DFT results

Ga$_2$Mg$_{29}$Te$_{32}$ (P$\bar{4}$2m, no. 111) was studied in r2SCAN+rVV10, where its volume equals 33.4 Å³/atom.